Computed values

According to DD-r²SCANH, GaTaO₄ (gallium tantalate) [Cmmm, orthorhombic] (under uniaxial strain of +2% in the [100] direction) has a theoretical minimum direct energy gap of 4.050 eV.